Formula	Symmetry	System	Theory	Remark	Result	observed
tetragonal CoPtPdSi3	P4mm, tetragonal	under 5 GPa	DFT (PBEsol)	-	electronic density of states near the Fermi level (within about 0.2 eV) 0.503 states/eV per atom	-
PbCd5Se4Te2	P3m1	-	hybrid DFT (HSE06)	-	computed VBM–CBM gap 1.10 eV	-
tetragonal MoPt2Cd	P4/mmm, tetragonal	-	PET-OMat-S (machine-learned potential)	-	elastic constant C44 55.99 GPa; highest Γ-point phonon frequency of the simulation cell 220.7 cm⁻¹; Poisson's ratio (Hill) 0.338; polycrystalline longitudinal elastic wave velocity v_l 4.112 km/s; transverse wave speed c_T in a polycrystalline solid 2.033 km/s; Debye characteristic temperature from elastic data 267.0 K	-
orthorhombic Ca2PtSn	Cmc2_1, orthorhombic	-	MACE-MPA-0 (machine-learned potential)	-	average volume per atom 25.2 A^3/atom	-
triclinic C8H12N4	P-1, triclinic	[001] axis strained uniaxially by -1.2%	SCAN0	-	computed VBM–CBM gap 5.85 eV	-
cubic Tl2CdZnF6	Fm-3m, cubic	-	hybrid DFT (HSE06)	-	average volume per atom 16.0 A^3/atom	-
rhombohedral MoSbF6	R-3, rhombohedral	-	DFT (PBEsol)	-	lattice parameter a 5.491 angstrom; lattice constant c 14.89 angstrom; calculated density 4.250 g/cm3; average nearest-neighbor distance ⟨d_NN⟩ 2.065 angstrom	-
tetragonal Sc4Pt3Zn	P4/mmm, tetragonal	+1.6% biaxial strain parallel to (001), zero out-of-plane strain	DFT (r2SCAN)	doubtful	E_strain 8.083 meV per atom	-
MgVBr6	R-3	-	DFT (PBEsol)	-	average volume per atom 25.3 A^3/atom	-
C49 zirconium disilicide	-	under 20 GPa	DFT (r2SCAN)	-	computed VBM–CBM gap 0.00 eV	ZrSi2 (Cmcm) at ambient pressure: band gap = 0 eV (metallic, no gap)
rhombohedral mercury diiodide (HgI2)	R-3m, rhombohedral	-	rVV10	-	computed minimum direct band gap 0.952 eV	HgI2 (red tetragonal, P42/nmc): band gap = 2.1 eV (300 K)
monoclinic SnPt3Se8	C2/m, monoclinic	-	DFT (LDA)	doubtful: the gap is so narrow that the bands may be crossed or inverted	computed minimum direct band gap 0.466 eV	-
monoclinic HfZrTiNi4As3P	Pm, monoclinic	-	DFT (r2SCAN)	-	average volume per atom 15.1 A^3/atom	-
tetragonal BaAuZn2Pb	I4mm, tetragonal	-	DFT (PBEsol)	-	electronic density of states near the Fermi level (within about 0.2 eV) 0.414 states/eV per atom; VRH shear modulus G 21.12 GPa; VRH Young's modulus 56.34 GPa; elastic constant C11 102.8 GPa; elastic constant C12 16.64 GPa; elastic constant C13 48.14 GPa	-
tetragonal NbCo2Al3	P4/mmm, tetragonal	-	SevenNet-0 (machine-learned potential)	-	lowest optical-branch frequency at the BZ center (negative for an imaginary mode) 89.73 cm⁻¹	-
cubic YNiSb	F-43m, cubic	-	DFT (PBEsol)	-	orientationally averaged effective hole mass (harmonic average) 0.257 m_0	-
Ti2FeIr2CuGa2	P-4m2	P-4m2 order with 100% unlike pairs	DFT (r2SCAN)	doubtful	spin polarisation near the Fermi level 19.79 %; highest spin moment of any atom 1.595 μ_B	-
tetragonal V2RhPt	P4/mmm, tetragonal	-	PET-OMat-S (machine-learned potential)	-	average volume per atom 14.0 A^3/atom	-
orthorhombic Ce2FeGe4	Amm2, orthorhombic	-	DFT (PBEsol)	-	average volume per atom 19.4 A^3/atom	-
cubic SrGeH6	Fm-3m, cubic	-	hybrid DFT (HSE06)	-	computed VBM–CBM gap 2.16 eV	-
cubic lithium orthoarsenate (Li3AsO4)	P-43n, cubic	-1.5% (001) biaxial strain	DFT (r2SCAN)	-	strong-absorption onset (α = 10 μm⁻¹) 5.731 eV; 589 nm reflectivity 7.291 %; real refractive index (589 nm) 1.740; extinction coefficient at 589 nm 0.000; real refractive index (193 nm) 2.109; extinction coefficient at 193 nm 0.309	-
cubic TaRh3B	Pm-3m, cubic	-	DFT (PBEsol)	-	bulk elastic modulus 268 GPa	-
trigonal TlCdCrBr6	P312, trigonal	-	DFT (r2SCAN)	-	highest spin moment of any atom 2.816 μ_B	-
triclinic C14H22Cl2Cu2N4O2	P-1, triclinic	under 6 GPa	PBEsol+D3(BJ)	-	computed minimum direct band gap 0.888 eV	-
tetragonal Sc4SiGeO10	I-4m2, tetragonal	strained +3% in shear between [110] and [001]	hybrid DFT (HSE06)	-	average nearest-neighbor distance ⟨d_NN⟩ 1.840 angstrom; shortest Si–neighbor distance in the first coordination shell 1.640 angstrom; d_max from Si to its first coordination shell 1.645 angstrom	-
NaRuO3	R-3c	-	DFT (PBEsol)	not the ground state	computed VBM–CBM gap 0.00 eV	-
tetragonal SrZn4Ge3	P4/mmm, tetragonal	-	MS-PBEl	-	electronic density of states near the Fermi level (within about 0.2 eV) 0.218 states/eV per atom	-
tetragonal CH4As2O	P-42_1m, tetragonal	under 3 GPa	rVV10	-	average volume per atom 13.2 A^3/atom	-
rhombohedral BaCu2Ga	R-3m, rhombohedral	-	vdW-DF-C09	-	average volume per atom 21.7 A^3/atom	-
orthorhombic NbSi	Amm2, orthorhombic	-	DFT (PBEsol)	-	heat of formation -0.43 eV/atom	-
Au2CdSiSe2Te2	Fmm2	-	DFT (r2SCAN)	-	average volume per atom 28.1 A^3/atom	-
HfPt2	I4/mmm	-	AM05	-	electronic density of states near the Fermi level (within about 0.2 eV) 0.566 states/eV per atom; mean Fermi velocity ⟨v_F⟩ 4.297 10⁵ m/s	-